Computed values

GaTi4Ge3Sb3Te (space group P4/nmm) | r²SCAN | computed electronic band gap: 0.00 eV